DFT results

According to SevenNet-l3i5 (machine-learned potential), tetragonal V-Pt-Zn compound V2Pt3Zn in P4/mmm, #123 (uniaxial [001] strain of +1.5%, laterally clamped) has an elastic strain energy of 2.265 meV atom⁻¹ and a uniaxial tensile stress (negative in compression) of 3.189 GPa. At the PET-OMat-S (machine-learned potential) level, tetragonal ordered Cs0.5Rb0.5HBr2 in I422, #97 shows a lowest optical phonon frequency at Γ (imaginary shown as negative) of 31.74 1/cm. According to rVV10, monoclinic Ta2CSeS in Cm, #8 has an electronic density of states near the Fermi level (within about 0.4 eV) of 0.235 states/eV per atom and a max. Γ phonon freq. (computed cell) of 603.6 1/cm. At the mBEEF level, PbSi3 in Fmm2 (on the lattice of SnSi3) (remark: doubtful: the gap is so narrow that the bands may be crossed or inverted) shows a calculated minimum direct band gap of 0.451 eV. At the DFT-PBEsol level, monoclinic niobium oxide (Nb2O5) in C2/m, #12 (under uniaxial strain of +1% in the [001] direction) shows a lowest optical phonon frequency at Γ (imaginary shown as negative) of 88.19 1/cm, a mean electronic dielectric constant ε∞ of 4.244 and a direction-averaged n(0) of 2.060. When unstrained Nb2O5 (B, C2/c) is measured, the refractive index is 2.64 (at 632.8 nm). According to AM05+SOC, cubic Cu-Sn compound Cu2Sn in Fd-3m, #227 (remark: doubtful: it includes the strain energy of another functional's geometry) has a heat of formation of 0.01 eV per atom. At the DFT-HSE06 level, orthorhombic barium yttrium copper selenide (BaYCuSe3) in Cmcm, #63 (remark: without LO-TO splitting) shows a highest optical phonon frequency at Γ of 204 1/cm. At the DFT-HSE06 level, monoclinic ordered LaAlSe1.5S0.5 in Pm, #6 (remark: doubtful: it includes the strain energy of another functional's geometry) shows an energy relative to the composition-weighted average of LaAlSe2 and LaAlS2 in their P21/m forms of 12.88 meV atom⁻¹. According to DFT (LDA), LaMnPb in P4/nmm (remark: not the ground state) has a net magnetic moment μ of 1.20 μ_B/atom. At the r2SCAN+rVV10 level, MgLaNO in P4/mmm shows an electron band mass of 0.25 m₀. At the MS-B86bl level, tetragonal calcium cadmium zinc telluride (CaCd2ZnTe4) in I-4, #82 shows an electron band mass of 0.14 m₀. At the DFT-r2SCAN level, hexagonal Ca-Au-Al compound CaAuAl in P-62m, #189 shows a ρ of 6.862 g cm⁻³, an avg. NN distance rNN of 2.836 Å, a unit cell dimension a of 7.204 Å, a cell length c of 4.265 Å and a mean Au-site bond distance (CN = 9) of 2.916 Å.